## trigonal Ti₂N (P-3m1), same cell size and shape as Hf₂N
HSEsol results
lowest optical phonon at the zone centre (negative if imaginary): 200.0 cm⁻¹

## monoclinic Lu₃ScC₂F₄ (Cm)
PET-MAD-S 1.6 (machine-learned potential) results
formation energy: -2.68 eV/atom